First-principles data

Task: estimate the r2SCAN result for TiTaB (Cmcm).
Answer: mean imaginary dielectric constant ε₂ due to interband transitions at wavelengths of 800 to 2500 nm 27

Q: What does r2SCAN give for Sc₂CuAl₈ (P4/mmm)?
A: The real part of the relative permittivity at 633 nm is 7.3 and the imaginary dielectric function ε2(633 nm) is 25.

Task: estimate the r²SCAN+U result for AgFeF₄ (Cmcm).
Answer: me*[100] 43 m₀ and electron effective mass me* along the c direction 48 m₀

Q: What does r²SCAN+rVV10 give for C₁₄H₁₈BrF₂NO₃ (P2₁)?
A: The magnitude of the Br quadrupole coupling constant is 576 MHz and the highest Br NQR frequency is 288 MHz.

Q: What does r2SCAN give for Ti₅Nb₂Pd (I4/mmm)?
A: The Ti 3d contribution to N(EF) in states per eV per Ti atom is 1.23, the Nb 4d contribution to N(EF) in states per eV per Nb atom is 1.19 and the Pd 4d contribution to N(EF) in states per eV per Pd atom is 0.17.

Task: estimate the r2SCAN result for BaMg₁₁ (I4₁/amd).
Answer: modulus of rigidity 27.8 GPa, modulus of elasticity in tension 65.4 GPa, negative ratio of transverse to axial strain 0.17, calculated density 2.15 g/cm^3, B 33.5 GPa and universal anisotropy index A^U 0.06

Task: estimate the r²SCAN+U result for Bi₂ZnNiO₆ (P2₁/c).
Answer: shortest Ni–O distance 2.05 Å, shortest Zn–O distance 2.08 Å and shortest Bi–O distance 2.17 Å

Q: What does r2SCAN give for Zr2TiPt4Sb4 (I-42m)?
A: The shortest Ti–Pt distance is 2.59 Å, the shortest Pt–Sb distance is 2.70 Å and the shortest Zr–Pt distance is 2.71 Å.

Q: What does r²SCAN+U+rVV10 give for C₂H₉MnNO₇P₂ (Cc)?
A: The main component Vzz of the EFG tensor at N is -3.03 ×10²¹ V/m², the N quadrupolar asymmetry parameter ηQ is 0.85, the magnitude of the N quadrupole coupling constant is 1.50 MHz, the highest N NQR frequency is 1.44 MHz, the main component Vzz of the EFG tensor at Mn is -2.66 ×10²¹ V/m² and the Mn quadrupolar asymmetry parameter ηQ is 0.73.

Q: What does r2SCAN give for Ho₅Si₃B (P6₃/mcm)?
A: The Ho 5d contribution to N(EF) in states per eV per Ho atom is 0.80, the Si 3p contribution to N(EF) in states per eV per Si atom is 0.40 and the B 2p contribution to N(EF) in states per eV per B atom is 1.06.

Q: What does r2SCAN give for Ca₂Ir₃Ga₅ (Ibam)?
A: The L* value is 75, the CIE a* is -2, the CIELAB b* is 5 and the metric chroma C*ab is 6.

Task: estimate the r²SCAN+U result for CaVF6 (C2/m).
Answer: volume 16.1 A^3/atom

Q: What does r²SCAN shifted to the HSE06 gap give for Cs2KSc3F12 (R-3m)?
A: The direct absorption onset at α = 1 μm⁻¹ is 8.98 eV, the theoretical onset energy in excess of the band gap Eg is 0.14 eV, the direct absorption onset at α = 10 μm⁻¹ is 9.27 eV, the direct absorption coefficient at 589 nm is 0.00 per μm and the η_max of an ideal 0.5 μm thick solar cell (direct transitions only) is 0.0 %.

Q: What does r2SCAN give for BaYMg₂ (P4/mmm)?
A: The main component Vzz of the EFG tensor at Mg is -0.13 ×10²¹ V/m², the Mg quadrupolar asymmetry parameter ηQ is 0.00, the magnitude of the Mg quadrupole coupling constant is 0.636 MHz and the highest Mg NQR frequency is 0.191 MHz.

Task: estimate the r2SCAN result for KRhNp2S4 (Cmcm).
Answer: main component Vzz of the EFG tensor at K -0.80 ×10²¹ V/m², K quadrupolar asymmetry parameter ηQ 0.22, magnitude of the K quadrupole coupling constant 1.17 MHz, highest K NQR frequency 0.589 MHz, main component Vzz of the EFG tensor at Rh -6.70 ×10²¹ V/m² and Rh quadrupolar asymmetry parameter ηQ 0.63

Q: What does r2SCAN give for ScHf₅C₆ (C2/m)?
A: The Sc 3d contribution to N(EF) in states per eV per Sc atom is 0.14, the Hf 5d contribution to N(EF) in states per eV per Hf atom is 0.11 and the C 2p contribution to N(EF) in states per eV per C atom is 0.32.